Calculations on Mg₃Al [Pm-3m] with DFT (r2SCAN) yield an absorptive part of the interband relative permittivity at 3 eV of 4.9 and an absorptive part of the interband relative permittivity at 5 eV of 0.87.